According to HSE06@PBE, Ga4Al3As7 [Cm] (ordered, space group Cm, 52% unlike pairs) has a calculated minimum direct band gap of 1.814 eV. At the PBE0@PBE level, CaSnO3 [Amm2] shows a calculated minimum direct band gap of 5.007 eV.